Calculated properties

HSE gives V_O–2H complex near the interface of a-HfO<sub>2</sub> on a-InGaZnO<sub>4</sub> (2.0 angstroms inside the InGaZnO<sub>4</sub> (amorphous) from interface 2) (remark: one site in one model; shallow levels aren't counted; the passivant doesn't stay bonded at the defect) a stable charge state across the a-InGaZnO<sub>4</sub> band gap of 4 e.
r²SCAN gives Zn_Si near the interface of an a-SiO<sub>2</sub> layer on a-InGaZnO<sub>4</sub> (model #2) (z = 0.9 Å into a-SiO<sub>2</sub> (z = 0 at interface 2), bonding neighbors: 4 O) (remark: one site in one model; shallow levels aren't counted; includes a wider rearrangement of the stack) a stable charge state across the a-InGaZnO<sub>4</sub> band gap of -2 e.